First-principles data

formula  space group  system  theory  remark  result  experiment
bare amorphous Al2O3  -  reaction SiMe3(NMe2) → SiMe3* + NMe2* (dissociative adsorption), 1.11 nm² cell  r2SCAN+rVV10  one patch of a glass that a learned potential made; charges from the smooth valence density  total Bader charge of the atoms that came from the gas (at the transition state) 0.02 e; total Bader charge of the atoms that came from the gas (with the products adsorbed) 0.04 e  -
4H-SiC  -  pair made of a silicon antisite on the carbon site and a hydrogen interstitial, 4H polytype, charge +1, Cs symmetry, local vibrational mode: the 2nd highest of 3  PBEsol at r2SCAN's lattice  -  ν_harm 1101 cm-1  -
hexafluoroacetylacetone (enol) adsorbed on chlorinated monoclinic HfO2(-111), with 2.3 terminal Cl and 6.9 bridging Cl per nm²  -  coverage 0.76 per nm², intact  RPBE-D3//r2SCAN+rVV10  not checked against measurements  adsorption energy (negative if bound) -0.40 eV  -
bare Ru(0001) surface  -  reaction TiI4 → TiI3* + I*, 1.01 nm² cell, gas at 10 Pa  transition-state theory on optB88-vdW//r2SCAN+rVV10  r2SCAN+rVV10 missed its lab check on sticking probabilities; a lower path may exist; other bonds change too  log k_b (base 10, backward reaction, s⁻¹) at 250 °C 10.0  -
Al1 Ni1  Pm-3m, #221  solute Mn atoms, rich limits set by the pure elements or spontaneous vacancies, ignoring other compounds  PBEsol on r2SCAN geometries  the same calculation in r2SCAN missed its lab check; this route is in doubt  activation energy for Ni-vacancy-mediated diffusion at equilibrium under Ni-rich conditions, referenced to the most stable site 5.11 eV; activation energy for Ni-vacancy-mediated diffusion at equilibrium under Al-rich conditions, referenced to the most stable site 2.64 eV  -
reaction 2 MoOF4(g) + 3 H2(g) → Mo(s) + MoO2F2(g) + 6 HF(g)  -  -  ωB97M(2) with measured sublimation enthalpies  the same calculation in ωB97M-V missed its lab check  ΔH_r at 298 K 0.64 eV  -
the gas-phase dissociation MoCl2(CO) → MoCl2 + CO  -  -  B2GP-PLYP-D3(BJ)//ωB97X-D3(BJ)  not checked against measurements; a ground state's spin is unsure  dissociation energy at 0 K 1.08 eV  -
methylated a-SiO2 (SiOCH model) with 2.8 Si-CH3 and 1.4 OH per nm²  -  reaction O-[C3H9Si]* + Ru(acac)2(CO)2 → O-Ru(acac)(CO)2* + [C3H9Si]acac (Ru(acac)2(CO)2 = bis(acetylacetonato)dicarbonylruthenium) at a full inhibitor layer of (dimethylamino)trimethylsilane (bound by SiMe3(NMe2) + H* → SiC3H9* + C2H7N; 0.7 per nm²), 1.45 nm² cell  rev-vdW-DF2//r2SCAN+rVV10  not checked against measurements; one patch of a glass that a learned potential made; the slab may have a lower form  saddle-point energy relative to the isolated reactants 2.58 eV; activation barrier relative to the adsorbed state 3.49 eV; ΔE, separated reactants → adsorbed products 1.97 eV; net reaction energy with reactants and products at infinite separation 1.88 eV  -
diamond-cubic Ge  Fd-3m, #227  substitutional bismuth  r2SCAN with HSE06 band edges + a hydrogenic model with r2SCAN's band mass  an unsure finite-size correction; spin-orbit coupling matters here, and is left out; too shallow, from the light mass at Γ; this method missed its lab check  (+/0) CTL above the VBM 0.76 eV; (+/0) CTL below the CBM 0.00 eV  Ge (diamond, Fd-3m): defect level below the conduction band 0.013 eV (for Bi, shallow donor)
Mo(110) (bare) versus the hydroxylated monoclinic ZrO2(-111) surface (4.5 bridging OH groups per nm²)  -  initial uptake of MoCl5 after the inhibitor acetylacetone (enol) (100 Pa; a layer with a one-molecule gap in each cell wherever it stays), precursor at 10 Pa  transition-state theory on r2SCAN+rVV10 (no better than guessing on published processes)  this method missed its lab check on sticking probabilities; first steps on ideal surfaces, not a film's selectivity; this approach missed its lab check on selectivity; uptake on Mo(110) may be too high; uptake on ZrO2 may be too high  log10 of the uptake rate ratio of Mo(110) to ZrO2 at 250 °C 0.3  -
polar orthorhombic (Pca21) Hf0.5Zr0.5O2 with Al on 6.25% of the cation sites, Ge on 3.12% of the cation sites and compensating vacancies on 1.56% of the O sites  -  stress-free, one quasi-random Zr15Hf14Al2GeO63 cell, single domain, axis 1 the long one and 3 along the polarization as counted from fluorite  r2SCAN+rVV10  not checked against measurements  stiffness coefficient C11 302 GPa; stiffness coefficient C22 391 GPa; stiffness coefficient C33 397 GPa; stiffness coefficient C23 135 GPa; stiffness coefficient C13 91 GPa; stiffness coefficient C12 124 GPa  -
BHCl2 adsorbed on Rh(211)  -  -  RPBE//rev-vdW-DF2  the same calculation in rev-vdW-DF2 missed its lab check on binding energies; some starts fell apart, so it may be short-lived  harmonic Gibbs free energy of adsorption at 10 Pa and 200 °C 0.15 eV; harmonic Gibbs free energy of adsorption at 10 Pa and 300 °C 0.40 eV; harmonic Gibbs free energy of adsorption at 10 Pa and 400 °C 0.66 eV  -
solid HfBr4  -  molecular crystal, space group Pa-3, 8 formula units per primitive cell, hypothetical packing copied from the Ti analogue  rev-vdW-DF2  this method missed its lab check on differences between like compounds; the real compound may be bridged, and far less volatile; this functional's sublimation energies depend on the pseudopotentials  energy of sublimation in the static-lattice approximation 62.8 kJ/mol; enthalpy of sublimation at 298 K 57.8 kJ/mol; energy required to separate the crystal into isolated molecules frozen at their crystal geometry 62.8 kJ/mol; single-molecule energy change on optimisation in vacuo from the solid-state geometry 0.0 kJ/mol  -
bare CoSi2(111) slab whose topmost trilayer is Si–Co–Si  -  surface Si atom (bonded to 4 Co and 3 Si; 1.4 Å below the surface's top heavy atom; one of 9 alike)  r2SCAN ΔSCF on r2SCAN+rVV10 geometries  its lab check passed, but had no case like this  Si 2p3/2 core-level binding energy (CLBE, Fermi-level reference, aligned to one measured peak) 99.23 eV; Si 2p3/2 CLS relative to the substrate component -0.16 eV; initial-state contribution to the Si 2p3/2 core-level shift relative to the substrate peak -0.12 eV; Si 2p3/2 XPS shift due to final-state effects, measured from the substrate's own peak -0.04 eV  -
Zr(NMe2)4 adsorbed on bare InP(110)  -  coverage 0.68 per nm², intact  RPBE-D3//r2SCAN+rVV10  the same calculation in r2SCAN+rVV10 missed its lab check  adsorption energy (negative if bound) -1.62 eV  -
m-ZrO2 (001) slab in vacuum (P21/c, 6 cation layers)  -  with 2 × (O replaced by 2 F) on each face per 27 Å² cell  one-shot HSE06 on r2SCAN+rVV10 orbitals and geometries  not checked against measurements; the k-mesh can miss a band edge  E_vac − E_VBM averaged over both surfaces 10.17 eV; EA (average of both surfaces) 4.67 eV; calculated band gap (counting any surface states) 5.5 eV  -
CCHCHO(a) → CCHCO(a) + H(a) on the Cu(111) facet  -  -  rev-vdW-DF2  -  C-H bond length in the transition state (breaking bond) 1.78 angstrom; magnitude of the TS imaginary frequency with the slab atoms held fixed 513 cm-1; q_Bader(ads) at the TS -0.81 e; E_ZPE(TS) − E_ZPE(IS) -0.20 eV  -
hydrogen interstitial (H_i) in a-In-Ga-Zn-O with In:Ga:Zn = 1:3:2  -  168-atom sample no. 3  HSE06 (relaxed in HSE06)  a learned potential made the glass; not checked against measurements; the RPA puts such levels lower in energy  thermodynamic transition level (+1/-1) below E_C (most favorable site per charge state, only hydride configurations at q = -1) -0.82 eV; E_CBM − ε(+1/-1), each charge state in its own ground-state site -0.52 eV  -
(010) surface of fluorinated β-Ga2O3, 11.6 F atoms/nm²  -  reaction Ga(OiPr)3* → Ga vacancy + Ga(OiPr)3(g) at a top Ga atom (originally bonded to 3 F and 2 O), 1.37 nm² cell  ωB97M-V//r2SCAN+rVV10  not checked against measurements; a state may be metastable; the surface is metastable, as it has a lower form  energy cost of releasing the etch product from the surface into the gas phase 5.78 eV  -
amorphous oxide with a metal composition of In:Ga:Zn = 3:1:2  -  O atom (of a hydroxyl; neighbours Zn at 2.01 Å (which has 5 O), Zn at 2.04 Å (4 O), Zn at 2.08 Å (5 O); H at 1.007 Å; 1.01 Å from the defect) at interstitial H (charge +1; as a hydroxyl; nearest metals Zn at 2.3 Å, Zn at 2.3 Å, Zn at 2.5 Å, In at 2.6 Å and In at 2.7 Å), 1 eV broadening, energy scale calibrated to ZnO's measured peak  r2SCAN with half a core hole  such values missed their lab check; a learned potential made the glass  photon energy at which the O K-edge absorption cross section first reaches 0.25 Mb 533.83 eV; O K-edge XAS intensity-weighted average energy (IWAE, 528–548 eV) 540.43 eV; O K-edge absorption peak energy (single peak) 541.3 eV  -
Ir_6 cluster on monolayer MoSe2  -  lowest form found, unreacted with the surface  rev-vdW-DF2  the same calculation in r2SCAN+rVV10 missed its lab check  per-atom energy with the bulk metal as zero 2.75 eV; binding energy per atom relative to free atoms (positive = bound) 4.96 eV; reaction energy for dissociation into adsorbed fragments of 3 and 3 atoms 4.35 eV  -
wurtzite AlN with Mg on 16.7% of the cation sites and Hf on 16.7% of the cation sites  -  (0001) film at +2% biaxial strain, one quasi-random Al32Mg8Hf8N48 cell, single domain  r2SCAN meta-GGA  the same calculation in r2SCAN+rVV10 missed its lab check  effective thin-film piezoelectric coefficient d33,f (substrate-clamped, along the surface normal) 16.52 pm/V  -
Si₂Ge-back-bonded Ge dangling bond near the interface of SiO2 with strain-free Si0.25Ge0.75(001)  -  1.4 Å into the Si0.25Ge0.75 from interface 1  HSE06 hybrid DFT  one site in one model; shallow levels aren't counted  lowest-energy charge state with the Fermi level at the Si0.25Ge0.75 valence band edge 0.00 e; stable charge state for the Fermi level at the Si0.25Ge0.75 conduction band minimum -1 e  -
2H-phase MoTe2 (P63/mmc) with 4.17% Re-for-Mo substitution (dopant concentration 5.4×10²⁰ cm⁻³)  -  bulk layered crystal, periodic array of neutral dopants, at the undoped r2SCAN+rVV10 lattice, site symmetry mm2, no spin-orbit coupling  TASK on r2SCAN+rVV10 geometries  not checked against measurements; another form is close in energy, and other methods may prefer it; one dopant per cell can't show mixed charge states  number of free charge carriers in the host bands per impurity atom 0.00  -